Calculations on an O atom (neighbours In at 2.08 Å (which has 4 O), In at 2.09 Å (5 O), In at 2.10 Å (6 O); 3.45 Å from the defect) at an O vacancy holding one H (charge 0; as H on metal; the missing O was bonded to 2 In and 2 Zn; nearest metals Zn at 2.0 Å, In at 2.1 Å, In at 2.1 Å, Zn at 3.2 Å and Zn at 3.5 Å) in amorphous In-Ga-Zn oxide (In:Ga:Zn = 5:1:3) with HSE06 on r2SCAN geometries (remark: not checked against measurements; a learned potential made the glass; it may ionize in a larger cell; this form is never the stable one in HSE06) yield an isotropic ¹⁷O hyperfine coupling of -49.8 MHz, a principal ¹⁷O hyperfine value (smallest in size) of -41.1 MHz, a principal ¹⁷O hyperfine value (middle in size) of -41.3 MHz and a principal ¹⁷O hyperfine value (largest in size) of -67.1 MHz.

Calculations on Ca on Hf's site next to N on O's site in monoclinic HfO2 [P21/c] (charge 0, spin 1/2, on the O site with 3 Hf at a mean 2.08 Å, about C1 symmetry, nucleus: O with 1 N at 1.37 Å, 2 Hf at 2.15 to 2.16 Å and 1 Ca at 2.37 Å, 1.37 Å from the atom with the most spin) with DD-PBE0 on HSE06 geometries yield an isotropic ¹⁷O hyperfine coupling a of -16.8 MHz, an axial ¹⁷O hyperfine coupling b (A∥ = a + 2b) of -32.0 MHz, a quadrupole coupling eQVzz/h of ¹⁷O of -9.97 MHz and a net spin on the atom (in its Voronoi cell) of 0.179 electrons.

With r2SCAN, we obtain for Al substituting for Si at the (211) twin boundary in C11b WSi2 (substituting on the most open Si site, one solute atom per 0.85 nm²) (remark: not checked against measurements) a segregation energy from a substitutional site in bulk WSi2 (negative if bound) of -0.57 eV.

With PBEsol, we obtain for the band of the Mo-Cl stretch of Cl bonded to Mo (one mode per cell) at the reacting site after the step MoO2Cl2 → MoO2Cl* + Cl* on clean p(2×2)-reconstructed Ge(100) surface with asymmetric dimers (1.3 nm² cell) (remark: not checked against measurements; the product may have lower forms) an infrared intensity (per cell, field normal to the surface) of 39 km/mol.

With LAK on r2SCAN geometries, we obtain for an O atom (bonded to 1 Ga and 2 Zn; 3.84 Å from the defect) at interstitial H (charge +1; as a hydroxyl; nearest metals Zn at 2.4 Å, In at 2.5 Å, Zn at 2.6 Å, Ga at 2.8 Å and Zn at 3.5 Å) in amorphous multicomponent oxide with In, Ga and Zn cations in a mole ratio of 1:3:2 (remark: such values missed their lab check; a learned potential made the glass) a quadrupole coupling C_Q of ¹⁷O of 4.05 MHz.

Calculations on a substitutional F impurity at the O site complexed with a substitutional F impurity at the O site in hafnium zirconate [Pc] (polar orthorhombic phase, Hf and Zr in alternate (001) planes, charge +1, spin 1/2, on the O site with 1 Hf and 2 Zr at a mean 2.11 Å and the O site with 2 Hf and 1 Zr at a mean 2.11 Å, about C1 symmetry, nucleus: F with 2 Zr at 2.18 to 2.30 Å, 1 Hf at 2.23 Å and 1 O at 2.47 Å, part of the defect, 2.18 Å from the atom with the most spin) with r2SCAN on HSE06 geometries (remark: this charge is never the stable one) yield a net spin on the atom (in its Voronoi cell) of 0.025 electrons.

Calculations on the etch step *LaBr + *O + HBr(g) → *LaBr-Br + *O-H (HBr splitting its H-Br bond; once the site has reacted with 1 HBr) on hexagonal La2O3, clean (0001) surface (1.20 nm² cell) with r2SCAN+rVV10 (remark: not checked against measurements; other bonds change too) yield a reaction energy (from the separated reactants to the product, at the best site found) of -1.85 eV.

Calculations on the reaction Ti(N(CH3)2)2Cl2* → Ti(N(CH3)2)2Cl* + Cl* on Si-terminated C54-TiSi2(111) precovered with 3.7 N(CH3)2 per nm² (1.36 nm² cell) with harmonic transition-state theory on RPBE//rev-vdW-DF2 (remark: the saddle has no imaginary mode on a rigid slab; the surface itself rearranges; the layer rearranges into a higher form than its reference, and a lower one may exist; may be too fast, as any rise to the separated fragments isn't counted) yield a log10 of the reaction probability per collision from the gas (300 °C, if the layer doesn't block it) of -44.5.

With r2SCAN ΔSCF on r2SCAN+rVV10 geometries, we obtain for a Cl atom (in Cl4Ta; bonded to Ta; Cl-Ta 2.33 Å; one of 2 alike) of reacted TaCl5 (split into Cl4Ta (on O and Zn) and Cl (on Zn)) on hydroxylated w-ZnO(0001) with a bridging OH coverage of 5.6 nm⁻² (coverage 0.92 per nm²) (remark: not checked against measurements; the slab has an unscreened polarization field; other products may be lower) a core-level Cl 2p3/2 binding-energy shift (relative to Cl bonded to Ta in gaseous TaCl5, a mean over 5 such atoms) of -4.08 eV, an initial-state part of the Cl 2p3/2 shift (relative to Cl bonded to Ta in gaseous TaCl5, a mean over 5 such atoms) of -3.19 eV and a final-state (screening) part of the Cl 2p3/2 shift (relative to Cl bonded to Ta in gaseous TaCl5, a mean over 5 such atoms) of -0.89 eV.

Calculations on the reaction NiCl2(PMe3)* + 2 H* (on O) → Ni vacancy holding 2 H + NiCl2(PMe3)(g) at a top Ni atom (originally bonded to 5 O) on NiO (100) surface, no adsorbates (1.38 nm² cell) with r2SCAN+rVV10 (remark: not checked against measurements; a structure isn't fully relaxed; another spin state is close in energy) yield a desorption energy of the etch product of 3.17 eV.

Calculations on O-precovered Ir(111) (7.4 O per nm²) with adsorbed Ir(CH2CHCH2)(CO)3 (1.61 nm² cell) with rev-vdW-DF2 (remark: a ligand is bound by another atom than usual; an adsorbed state may be short-lived) yield a shortest bond from adsorbate Ir to surface Ir of 2.69 Å, a shortest bond from adsorbate C to surface Ir of 1.98 Å, a longest Ir-C bond length within the adsorbate of 2.27 Å, a longest C-C bond length within the adsorbate of 1.43 Å, a longest C-O bond length within the adsorbate of 1.23 Å and a Ir-O bond length within the adsorbate of 2.36 Å.

Calculations on Pca2₁ Hf0.5Zr0.5O2 with 12.5% Ga on cation sites, compensated by vacancies on 3.12% of O sites (clamped to the polar phase's (001) plane at -2% biaxial strain, in its own lowest orientation, one quasi-random Hf14Zr14Ga4O62 cell) with r2SCAN+rVV10 yield an effective coordination number of O of 3.2 and a mean bond length of O of 2.101 Å.

Calculations on Si in an interstitial position in MgZn7Se8 [F-43m] (an ordered alloy) with r2SCAN with HSE06 band edges (remark: a lower state may be missing; a charge may not be stable; a further charge may be stable) yield a lowest stable charge of -1 e.

With LAK on r2SCAN geometries, we obtain for a Ga atom (bonded to 4 O; 3.41 Å from the defect) at an O vacancy holding one H (charge +1; as H on metal; the missing O was bonded to 3 Ga; nearest metals Ga at 2.0 Å, Ga at 2.0 Å, Ga at 2.2 Å, Ga at 3.1 Å and Ga at 3.3 Å) in Ga2O3 (amorphous) (remark: such values missed their lab check; a learned potential made the glass) a quadrupole coupling C_Q of ⁷¹Ga of 19.6 MHz.

Calculations on interstitial Pd in TaB2 [P6/mmm] with PBEsol on r2SCAN geometries (remark: not checked against measurements; it pushes an atom of B off its site) yield a solution energy (against bulk Pd) of 6.70 eV.

With HSE06, we obtain for a substitutional Zn impurity at the Y site in cubic yttrium(III) oxide (on the Y site with 6 O neighbours at a mean 2.28 Å, net spin 3 μB at charge +2 and 2 μB at charge +1, in a metastable form at charge +2) (remark: the same atoms are lower as another defect; such values missed their lab check) an emission width at 0 K (electron capture at charge +2) of 0.56 eV.